## InGa5BSb7 in R3m
DFT (PBEsol) results
elastic modulus C44: 27.11 GPa
Hill-averaged Poisson ratio: 0.267
Vickers hardness predicted by an empirical model: 4.413 GPa
longitudinal acoustic velocity (polycrystalline average): 4.030 km s⁻¹
speed of sound (shear waves, polycrystal): 2.272 km s⁻¹
elastic Debye temperature θD: 248.4 K

## Al4NP2Sb in P-4m2
SevenNet-l3i5 (machine-learned potential) results
elastic modulus C44: 37.96 GPa
Hill-averaged Poisson ratio: 0.327
Vickers hardness predicted by an empirical model: 4.577 GPa
longitudinal acoustic velocity (polycrystalline average): 5.976 km s⁻¹
speed of sound (shear waves, polycrystal): 3.028 km s⁻¹
elastic Debye temperature θD: 377.4 K

## Mo₈Pd in I4/mmm
EAM (force field) results
elastic modulus C44: 108.5 GPa
Hill-averaged Poisson ratio: 0.297
longitudinal acoustic velocity (polycrystalline average): 6.162 km s⁻¹
speed of sound (shear waves, polycrystal): 3.310 km s⁻¹
elastic Debye temperature θD: 439.2 K

## GeSb₂Se₂Te₂ in R3̄m
PET-OMat-S (machine-learned potential) results
elastic modulus C44: 27.02 GPa
Hill-averaged Poisson ratio: 0.337
longitudinal acoustic velocity (polycrystalline average): 3.561 km s⁻¹
speed of sound (shear waves, polycrystal): 1.764 km s⁻¹
elastic Debye temperature θD: 195.5 K

## FrNa₂AsO₄ in I4̄2m
PET-MAD-S 1.6 (machine-learned potential) results
elastic modulus C44: 10.89 GPa
Hill-averaged Poisson ratio: 0.331
longitudinal acoustic velocity (polycrystalline average): 3.662 km s⁻¹
speed of sound (shear waves, polycrystal): 1.842 km s⁻¹
elastic Debye temperature θD: 235.9 K

## CuAuIn₄ in P4/mmm
PET-OMat-S (machine-learned potential) results
elastic modulus C44: 23.66 GPa
Hill-averaged Poisson ratio: 0.315
longitudinal acoustic velocity (polycrystalline average): 3.119 km s⁻¹
speed of sound (shear waves, polycrystal): 1.622 km s⁻¹
elastic Debye temperature θD: 189.3 K

## HfSnS₂ in R3̄m
PET-OMat-S (machine-learned potential) results
elastic modulus C44: 29.94 GPa
Hill-averaged Poisson ratio: 0.214

## HfZrB₄ in P6/mmm
PET-OMAD-S (machine-learned potential) results
elastic modulus C44: 222.1 GPa
Hill-averaged Poisson ratio: 0.146
longitudinal acoustic velocity (polycrystalline average): 7.544 km s⁻¹
speed of sound (shear waves, polycrystal): 4.857 km s⁻¹
elastic Debye temperature θD: 738.9 K

## CdSnAs₂ in P4̄m2
PET-OMAD-S (machine-learned potential) results
elastic modulus C44: 31.95 GPa
Hill-averaged Poisson ratio: 0.316
longitudinal acoustic velocity (polycrystalline average): 3.833 km s⁻¹
speed of sound (shear waves, polycrystal): 1.988 km s⁻¹
elastic Debye temperature θD: 218.2 K
experiment: CdSnAs2 (I-42d): transverse speed of sound = 2.06 km/s, Debye temperature = 234 K (from lattice thermal conductivity and specific heat near 4 K)

## KGeSb in R3m
PET-OMat-S (machine-learned potential) results
elastic modulus C44: 13.11 GPa
Hill-averaged Poisson ratio: 0.241
longitudinal acoustic velocity (polycrystalline average): 3.397 km s⁻¹
speed of sound (shear waves, polycrystal): 1.984 km s⁻¹
elastic Debye temperature θD: 203.7 K

## Ga₂AlNP₂ in P3m1
DFT (PBEsol) results
elastic modulus C44: 47.75 GPa
Hill-averaged Poisson ratio: 0.289
Vickers hardness predicted by an empirical model: 7.311 GPa
longitudinal acoustic velocity (polycrystalline average): 6.439 km s⁻¹
speed of sound (shear waves, polycrystal): 3.509 km s⁻¹
elastic Debye temperature θD: 452.6 K

## La₂Cl₃I₃ in P6̄
PET-MAD-S 1.6 (machine-learned potential) results
elastic modulus C44: 20.96 GPa
Hill-averaged Poisson ratio: 0.281
longitudinal acoustic velocity (polycrystalline average): 3.275 km s⁻¹
speed of sound (shear waves, polycrystal): 1.808 km s⁻¹
elastic Debye temperature θD: 188.3 K

## WPt₂Ni in I4̄m2
EAM (force field) results
remark: doubtful: it relaxed to a cell whose proportions differ from the given one's by over 8%
elastic modulus C44: 92.31 GPa
Hill-averaged Poisson ratio: 0.425
longitudinal acoustic velocity (polycrystalline average): 3.858 km s⁻¹
speed of sound (shear waves, polycrystal): 1.389 km s⁻¹
elastic Debye temperature θD: 192.5 K

## Pd₂Cu₃In in P6̄2m
PET-MAD-S 1.6 (machine-learned potential) results
elastic modulus C44: 37.10 GPa
Hill-averaged Poisson ratio: 0.321
longitudinal acoustic velocity (polycrystalline average): 3.902 km s⁻¹
speed of sound (shear waves, polycrystal): 2.005 km s⁻¹
elastic Debye temperature θD: 274.8 K

## NbIrSi in F4̄3m
DFT-LDA results
elastic modulus C44: 109.5 GPa
Hill-averaged Poisson ratio: 0.324
longitudinal acoustic velocity (polycrystalline average): 5.785 km s⁻¹
speed of sound (shear waves, polycrystal): 2.954 km s⁻¹
elastic Debye temperature θD: 385.6 K

## WMo₃S₈ in P6̄m2
PET-OMAD-S+D3(BJ) (machine-learned potential) results
elastic modulus C44: 26.26 GPa
Hill-averaged Poisson ratio: 0.236

## AcCuTeO6 in P312
MACE-MPA-0 (machine-learned potential) results
elastic modulus C44: 46.09 GPa
Hill-averaged Poisson ratio: 0.340
longitudinal acoustic velocity (polycrystalline average): 4.978 km s⁻¹
speed of sound (shear waves, polycrystal): 2.451 km s⁻¹
elastic Debye temperature θD: 337.8 K

## YCu₂Si₂ in I4/mmm
PET-OMAD-S (machine-learned potential) results
elastic modulus C44: 80.69 GPa
Hill-averaged Poisson ratio: 0.246
longitudinal acoustic velocity (polycrystalline average): 5.960 km s⁻¹
speed of sound (shear waves, polycrystal): 3.457 km s⁻¹
elastic Debye temperature θD: 460.5 K

## Nb₄RuMo₃ in P4/mmm
PET-MAD-S 1.6 (machine-learned potential) results
elastic modulus C44: 53.51 GPa
Hill-averaged Poisson ratio: 0.313
longitudinal acoustic velocity (polycrystalline average): 5.225 km s⁻¹
speed of sound (shear waves, polycrystal): 2.727 km s⁻¹
elastic Debye temperature θD: 356.1 K

## HfNi₃Zn₄ in I4/mmm
MACE-MPA-0 (machine-learned potential) results
elastic modulus C44: 67.96 GPa
Hill-averaged Poisson ratio: 0.338
longitudinal acoustic velocity (polycrystalline average): 4.508 km s⁻¹
speed of sound (shear waves, polycrystal): 2.228 km s⁻¹
elastic Debye temperature θD: 310.9 K

## Cd₂GaBiO₆ in R3
DFT (PBEsol) results
elastic modulus C44: 56.18 GPa
Hill-averaged Poisson ratio: 0.319
longitudinal acoustic velocity (polycrystalline average): 5.273 km s⁻¹
speed of sound (shear waves, polycrystal): 2.719 km s⁻¹
elastic Debye temperature θD: 393.4 K

## InGeS in R3̄m
rVV10 results
elastic modulus C44: 13.24 GPa
Hill-averaged Poisson ratio: 0.275

## Rb2AgBiCl6 in Fm-3m
DFT (PBEsol) results
elastic modulus C44: 6.31 GPa
Hill-averaged Poisson ratio: 0.364
longitudinal acoustic velocity (polycrystalline average): 3.303 km s⁻¹
speed of sound (shear waves, polycrystal): 1.528 km s⁻¹
elastic Debye temperature θD: 165.0 K

## MgB2SiO6 in R-3
MACE-MPA-0 (machine-learned potential) results
elastic modulus C44: 62.66 GPa
Hill-averaged Poisson ratio: 0.240
longitudinal acoustic velocity (polycrystalline average): 9.675 km s⁻¹
speed of sound (shear waves, polycrystal): 5.661 km s⁻¹
elastic Debye temperature θD: 915.0 K